When O3 Pt1 Ra1 in P6_3mc is calculated with r2SCAN meta-GGA, the Bader partial charge averaged over Ra sites is 1.68 e, the Bader partial charge averaged over Pt sites is 1.44 e and the Bader partial charge averaged over O sites is -1.04 e. We ran r2SCAN meta-GGA on Mg1 Ni2 Si1 in Pnma and found that its width of the energy range where the principal components of Re ε differ in sign is 0.00 eV and its average interband contribution to Im(ε) in the 800–2500 nm range is 41. We ran HSE06 hybrid DFT on Na3 Pa1 Se8 Y3 in R-3m and found that its computed energy gap is 1.93 eV. When Cu1 Ga2 Hf1 in P4/mmm is calculated with r2SCAN meta-GGA, the V_zz(Hf) is 4.53 ×10²¹ V/m², the EFG asymmetry parameter η at the Hf site is 0.00, the Hf quadrupolar coupling constant C_Q (absolute value) is 369 MHz, the highest zero-field quadrupole resonance frequency of the Hf nuclei is 79.2 MHz, the V_zz(Cu) is 2.46 ×10²¹ V/m² and the EFG asymmetry parameter η at the Cu site is 0.00. We ran r2SCAN+rVV10 on Y8GaSb3Te4 in R-3m and found that its formation energy per atom is -1.45 eV per atom. When HgUBr6 in P-1 is calculated with r2SCAN+U shifted to the HSE06 gap, the static refractive index n(0) is 2.05, the electronic dielectric constant is 4.19, the refractive index at 589 nm is 2.15, the birefringence in the long-wavelength limit is 0.140, the birefringence (λ = 589 nm) is 0.174 and the Abbe number is 12. We ran r2SCAN meta-GGA on Fe (elemental iron) in Cmcm and found that its worst-axis resistivity scaling figure of merit ρ_0 × λ is 6.91 ×10⁻¹⁶ Ω m² and its current spin polarisation P is 45 %. When Mg2 Zn7 in R-3m is calculated with r2SCAN meta-GGA, the formation energy per atom is -0.08 eV per atom. We ran r2SCAN meta-GGA on Au2 Ca6 P1 in P2_1/c and found that its V_zz(P) is 0.55 ×10²¹ V/m² and its EFG asymmetry parameter η at the P site is 0.50. We ran r2SCAN meta-GGA on Ni1 Y2 in C2/m (remark: metallic, and in good metals electrons carry most of the heat) and found that its K/G is 2.05, its longitudinal sound velocity is 4.02 km/s, its transverse acoustic velocity is 2.18 km/s, its mean sound velocity v_m is 2.44 km/s, its Θ_D is 250 K and its amorphous limit of the lattice thermal conductivity is 0.55 W/m·K. When YMnGe3 in P63/mmc is calculated with r2SCAN meta-GGA, the ε_2 at 3 eV excluding the intraband (Drude) term is 20 and the ε_2 at 5 eV excluding the intraband (Drude) term is 9.5. When Al4 Sn2 Y3 in C2/m is calculated with r2SCAN meta-GGA, the spectral reflectance R(λ) at 450 nm is 51 %, the spectral reflectance R(λ) at 550 nm is 56 %, the spectral reflectance R(λ) at 633 nm is 58 % and the spectral reflectance R(λ) at 650 nm is 58 %. We ran r2SCAN+rVV10 on Na1 P1 Ra1 S4 in P2_1/m and found that its ΔE_hull is 45 meV atom⁻¹, its cohesive energy is 3.94 eV per atom, its crystallographic density D_x is 3.49 g/cm^3 and its formation enthalpy with spin-orbit coupling is -1.274 eV per atom. When Pd5GaSi in P4/mmm is calculated with r2SCAN meta-GGA, the spectral reflectance R(λ) at 450 nm is 60 %, the spectral reflectance R(λ) at 550 nm is 64 %, the spectral reflectance R(λ) at 633 nm is 62 % and the spectral reflectance R(λ) at 650 nm is 61 %. When Ir1 Pt1 Ru1 Ta1 in Pmmm is calculated with r2SCAN meta-GGA, the modulus of rigidity is 197 GPa, the Young's modulus is 490 GPa, the transverse contraction ratio is 0.24, the crystallographic density D_x is 18.7 g/cm^3, the hydrostatic bulk modulus is 319 GPa and the elastic anisotropy index Aᵁ is 0.35. When Au1 Br4 K1 in P2_1/c is calculated with r2SCAN+rVV10 shifted to the HSE06 gap, the refractive index n_a at 589 nm is 2.28, the RI at 589 nm (along b) is 2.71 and the n(589 nm, E ⊥ ab) is 2.81. As measured, it has a refractive index of 1.943 (at 589 nm, least principal value).